Calculated properties

reaction AlH3(N(CH3)3)(g) + MoO2Br2(g) → Mo(s) + 1/2 AlBr3(g) + 1/2 AlBr(g) + HCN(g) + 2 CO(g) + 11/2 H2(g) by rev-vdW-DF2 (remark: this method missed its lab check, putting depositions too far uphill) → electronic contribution to the reaction energy 5.43 eV, Gibbs reaction energy at 200 °C, all gases at 1 bar each -0.42 eV, Gibbs reaction energy at 300 °C, all gases at 1 bar each -1.42 eV, Gibbs reaction energy at 400 °C, all gases at 1 bar each -2.43 eV
the reaction Ru(dmbd)(CO)3(g) + 3 CH3OH(g) → Ru(s) + dmbd(g) + 3/2 CO2(g) + 3 HCHO(g) + 3/2 CH4(g), dmbd: 2,3-dimethylbutadiene by optB88-vdW//rev-vdW-DF2 (remark: this method missed its lab check, putting depositions too far uphill) → electronic contribution to the reaction energy 1.03 eV, Gibbs reaction energy at 200 °C, all gases at 1 bar each -1.15 eV, Gibbs reaction energy at 300 °C, all gases at 1 bar each -1.53 eV, Gibbs reaction energy at 400 °C, all gases at 1 bar each -1.91 eV